| crystal | symmetry | case | method | lowest zone-centre optic mode frequency (negative when imaginary) [cm-1] |
|---|---|---|---|---|
| CoNi2Ga3 | P4/mmm | at 2 GPa | r2SCAN meta-GGA | 111.9 |